At the r2SCAN level, oxygen vacancy with 2 incorporated fluorine atoms near the interface of amorphous SiO₂ on amorphous InGaZnO₄ (at a depth of 3.3 Å in amorphous InGaZnO₄ from interface 1) (remark: one site in one model; includes a wider rearrangement of the stack; a lower structure may be missing; not checked against measurements) shows a binding energy (positive if bound) relative to 2 separate atoms of interstitial F 5.1 Å into the amorphous InGaZnO4 (Fermi level at the VBM of amorphous InGaZnO4) of 1.83 eV.